Calculated properties

compound & symmetry & method & a-axis length [angstrom] & lattice parameter b [angstrom] & lattice parameter c [angstrom] \\
\hline
KAg11V4O16 & Pbca & DFT (r2SCAN) & 10.421 & 16.594 & 10.612 \\